Simulation summary

Cd₂MgTe₄Zn(102) surface in I-4, #82 (top layer Te, then MgCd₂ZnTe₃ and, on the other side, top layer MgCd₂ZnTe₃, then Te) was studied in r2SCAN+rVV10, where its surface energy averaged over both terminations equals 0.41 J m-2 and its mean direction-averaged surface stress (tensile positive) equals 0.2 N/m. Within DFT-r2SCAN, the (10-11) surface of SrLaZn2Si2 in P-3m1 (ending in La over Zn and, on the other side, ending in Zn over Si) is found to have a surface energy averaged over both terminations of 1.15 J m-2 and a mean direction-averaged surface stress (tensile positive) of 0.5 N/m.